DFT results

C3H4N2 binding to [Cu(C3H4N2)(H2O)4]²⁺ in water (giving [Cu(C3H4N2)2(H2O)3]²⁺ + H2O), ligand, in any protonation state: imidazole; r2SCAN-D4/SMD//B3LYP-D4 with 12 explicit outer waters (remark: the same calculation in ωB97M-V/SMD missed its lab check; the method's mean absolute error on like measurements is 1.9 log units); base-10 logarithm of the binding constant K at 25 °C: 4.8
the aqueous reaction Cl2 + Si(OH)2(GeH3)2 → SiCl(OH)2(GeH3) + GeH3Cl, undissociated molecules at 1 mol/L in pure water, no explicit solvent; DLPNO-CCSD(T)/CBS//B3LYP-D4 plus ωB97M-V/SMD solvation (remark: checked against only a few measurements); Δ_rG(25 °C): -359.1 kJ mol⁻¹
substitutional H on an O site in amorphous indium zinc oxide (In/Zn = 5/1), mean across sites; r²SCAN (remark: a learned potential made the glass; not checked against measurements); H incorporation energy per atom in the vacancy, referenced to H2 gas, charge +2 when empty and +1 when filled, Fermi level at the CBM (negative is favorable): 0.13 eV; H incorporation energy per atom in the vacancy, referenced to H2 gas, charge 0 when empty and +1 when filled, Fermi level at the CBM (negative is favorable): -1.01 eV
Ge-substituted Pca2₁ ZrO2, 6.25% of cation sites, (001) epitaxial film, +1% biaxial strain, alloy modeled by one Zr30Ge2O64 SQS; DFT-LDA (remark: not checked against measurements); a lattice parameter: 5.280 Å; b-axis length: 5.048 Å; c lattice parameter: 4.987 Å
amorphous In-Ga-Zn-O (In:Ga:Zn = 4:2:3), In atom (bonded to 4 O at 2.03 to 2.11 Å), pristine structure from quench run 1; HSE06 on r2SCAN geometries (remark: such values missed their lab check, which had only other elements; a learned potential made the glass); indium-115 quadrupolar coupling C_Q: 386 MHz
gas-phase dissociation AlCl2(NHMe)⁺ → AlCl(NHMe) + Cl⁺; ωB97M-V//ωB97X-D3(BJ) (remark: not checked against measurements); energy of dissociation at 0 K: 9.20 eV
zinc-blende SiGe, Hg dopant on a Si site (Hg_Si), ordered alloy, total magnetic moment 1 μB for q = -1 and 0 μB for q = -2; HISS (remark: such values missed their lab check); vertical transition energy for radiative electron capture, initial charge state -1: 0.41 eV; vertical optical transition energy for electron ionization at q = -2: 0.73 eV; E_em^vert (h⁺ capture, initial q = -2): 0.62 eV; vertical photoionization energy for hole emission from charge state -1: 0.94 eV
clean ruthenium (0001) surface, bis(ethylcyclopentadienyl)ruthenium adsorbed on a full inhibitor layer of ethanol (bound by EtOH → C2H5O* + ½ H2; 5.7 per nm²), less one molecule per cell,, 1.57 nm² periodic slab model; transition-state theory on optB88-vdW//r2SCAN+rVV10 (remark: not checked against measurements; with estimated vibrations); Arrhenius parameter E_a of molecular desorption at 250 °C: 0.76 eV; log10 of the molecular desorption rate constant in s⁻¹ at 150 °C: 9.1; log10 of the molecular desorption rate constant in s⁻¹ at 250 °C: 10.9; log10 of the molecular desorption rate constant in s⁻¹ at 350 °C: 12.1
cubic gallium phosphide, Ru dopant on a Ga site (Ru_Ga); r2SCAN with HSE06 band edges; zero-phonon line for hole capture in charge state -1: 1.40 eV; reorganisation energy λ for hole capture by a centre of charge -1: 0.23 eV; mean phonon energy of the q → q + 1 hole-capture transition with q = -1: 29 meV; lower bound on the HR factor for hole capture at charge -1: 8.1; classical energy barrier for hole capture by multiphonon emission at charge -1: 1.47 eV; PL FWHM (300 K, hole capture, initial charge -1): 0.27 eV
atomic Cl adsorbed on 4H-SiC(0001), with one H on each top Si atom, 1.02 adsorbates per nm²; HSE06-D3//r2SCAN+rVV10 (remark: not checked against measurements; at best metastable, as a reacted form is lower in r2SCAN+rVV10; a bond of the surface opens); E_ad (negative values indicate attraction to the surface): 0.08 eV; adsorption energy referenced to half a gas-phase Cl2 molecule: 1.40 eV
zinc-blende cadmium sulfide (space group F-43m), H dopant on a S site (H_S); DD-RSH-CAM + a hydrogenic model with r2SCAN's band mass (remark: this method missed its lab check); trap level E_t − E_v (0/+1): 2.65 eV; trap depth E_c − E_t (0/+1): 0.03 eV
wurtzite AlN alloyed with Ca and Si at 8.33% and 8.33% of the cation sites, respectively, unstressed, disorder represented by a single Al40Ca4Si4N48 quasirandom cell; r2SCAN+rVV10; basal-plane static dielectric constant at fixed strain: 8.39; c-axis static dielectric constant, strain-clamped: 9.95